Crystal; Space group; Theory; Volume per atom [Å3/atom]
NiSi2P3; Imm2; PBEsol; 17.0
ordered MgLaAgSi1.5Ge0.5; C2, #5; PET-MAD-S 1.6 (machine-learned potential); 20.7